First-principles data

Q: What does r²SCAN+rVV10 give for GaSiAsTe in P3m1, no. 156?
A: The energy above hull (E$_{hull}$) is 93 meV atom⁻¹, the crystal binding energy relative to isolated atoms is 3.53 eV/atom, the density is 4.74 g/cc and the formation enthalpy with spin-orbit coupling is -0.174 eV/atom.